First-principles data

HSE12s run on LaFeSi2 in Cmcm, (001) surface, 8.0 Å film (remark: doubtful) finished: work function φ = 3.60 eV
r2SCAN run on Y4PtZn2Al (11-20) surface in R-3m, No. 166, film 9.9 angstroms in thickness finished: work function φ = 3.40 eV
optB88-vdW run on SnPtO4 (010) surface in Cmmm, No. 65, film 6.6 angstroms in thickness finished: work function φ = 6.53 eV
BEEF-vdW run on Ti4GaAlN2 (11-20) surface in P-6m2, No. 187, film 7.4 angstroms in thickness finished: work function φ = 3.59 eV
r2SCAN run on ScGeSe (100) surface in P4/nmm, No. 129, film 5.5 angstroms in thickness finished: work function φ = 4.16 eV
SCAN+rVV10 run on MgNiP (100) surface in P4/nmm, No. 129, film 5.6 angstroms in thickness finished: work function φ = 4.28 eV
HISS run on Y5NiAu4 (101) surface in P4/mmm, No. 123, film 3.4 angstroms in thickness finished: work function φ = 3.52 eV
HSE06 run on FeRh4Si2 in R-3m, (0001) surface, 19.9 Å film finished: work function φ = 4.40 eV
HSE12s+SOC run on Nb2In5 (100) surface in P4/mbm, No. 127, film 15.0 angstroms in thickness finished: work function φ = 4.08 eV
r2SCAN+SOC run on Co3Pt in I4/mmm, (100) surface, 3.6 Å film finished: work function φ = 4.72 eV
r2SCAN+SOC run on La2Ru2Al (100) surface in Immm, No. 71, film 8.0 angstroms in thickness finished: work function φ = 3.10 eV
r2SCAN-L run on W2SeTe3 in Pm, No. 6, two-dimensional structure, 2 layers thick (remark: doubtful) finished: work function φ = 4.39 eV
r2SCAN+D3(BJ)-ATM run on Mo6Ag in Fmmm, (010) surface, 8.8 Å film finished: work function φ = 4.54 eV
r2SCAN run on ScTe3 in Cmcm, No. 63, two-dimensional structure, 2 layers thick finished: work function φ = 4.71 eV
HSE03 run on ruthenium dioxide (RuO2) in C2/m, No. 12, (001)-oriented surface, film 10.8 angstroms in thickness finished: work function φ = 5.83 eV [experimental value: RuO2 (P42/mnm): work function 4.9 eV]
r2SCAN run on Mg2ZrRh (100) surface in I4/mmm, No. 139, film 8.6 angstroms in thickness finished: work function φ = 3.70 eV
LDA run on Hf2WTiO8 (010) surface in Imm2, No. 44, film 10.1 angstroms in thickness (remark: doubtful) finished: work function φ = 4.15 eV
r2SCAN run on Ti3Mo (110) surface in Imma, No. 74, film 4.5 angstroms in thickness finished: work function φ = 4.38 eV
r2SCAN run on Ta2MoCo in P4/mmm, (110) surface, 4.5 Å film finished: work function φ = 4.45 eV
HSE06 run on tantalum disulfide (TaS2), substitutional N impurity at the S site in a sheet, N doping level: 4.17% finished: work function φ = 5.44 eV
r2SCAN+D3(BJ)-ATM run on HfTiSSe3, substitutional Ga impurity at the Ti site in a sheet, 1/6 substitution finished: work function φ = 6.14 eV
WC run on rutile vanadium dioxide (101) surface, film 7.2 angstroms in thickness finished: work function φ = 4.81 eV [experimental value: VO2 (P21/c): work function 4.81 eV]
r2SCAN run on LiYbPb, (11-20)-oriented film, thickness ≈ 10 Å, Au substituted for the outermost Li finished: work function φ = 4.01 eV
r2SCAN run on Co4Ni (110) surface in I4/m, No. 87, film 3.9 angstroms in thickness finished: work function φ = 4.27 eV